Computed values

* low-density a-InGaZnO<sub>4</sub> model with ρ = 4.75 g·cm⁻³, Zn atom (bonded to 4 O and 1 H; to 5 O without the defect; 1.74 Å from the defect) at an O vacancy holding one H (charge -1; as H on metal; the missing O was bonded to 1 In, 1 Ga and 2 Zn; nearest metals Zn at 1.7 Å, Ga at 2.0 Å, Zn at 2.3 Å, In at 2.5 Å and Zn at 3.2 Å): DFT-r2SCAN (remark: not checked against measurements; a learned potential made the glass; it may ionize in a larger cell; metals trap two of the electrons, and in HSE06 such forms are almost never as stable as charge +1; without the cell's charged background, about 0.2 eV higher per unit of positive charge; with the core hole its sign may differ) initial-state ΔBE(Zn 1s) vs. the Zn mean in the defect-free film -0.01 eV, initial-state ΔBE(Zn 1s) vs. the same atom without the defect 0.41 eV